Q: What does HSE06 hybrid DFT give for Ra2Zn4AsP3 in Amm2?
A: The calculated lowest direct band-gap energy E_dir is 1.081 eV.